| crystal | space group | system | theory | result | experiment |
|---|---|---|---|---|---|
| Al6Ge5 | R-3c | Ge 3d core level, reference: germanium, in space group 227 | r2SCAN | BE relative to the VBM 28.47 eV; BE shift -0.89 eV; initial-state core-level shift -0.78 eV; final-state screening contribution to the chemical shift -0.11 eV | - |
| wurtzite SeZn | - | - | HSE06 | electronic dielectric constant 5.95; index of refraction 2.44; birefringence magnitude 0.025; electronic zero-frequency reflectivity R(0) 0.175; α$_{e}$ 6.77 Å³ per formula unit | SeZn (F-43m): refractive index = 2.66 (wavelength given as 500-600 nm); SeZn (cubic, F-43m): electronic permittivity = 5.9 |